DFT results

With r²SCAN, we obtain for tetragonal SrCo₂In₂ (I4/mmm, #139) a DOS near E_F (about ±0.2 eV) of 0.780 states/eV per atom, a polycrystalline shear modulus in the Voigt-Reuss-Hill approximation of 35.57 GPa, a Young's modulus (Voigt–Reuss–Hill average) of 93.28 GPa, a stiffness matrix element C11 of 129.9 GPa, a stiffness matrix element C12 of 45.97 GPa and a stiffness matrix element C13 of 65.54 GPa.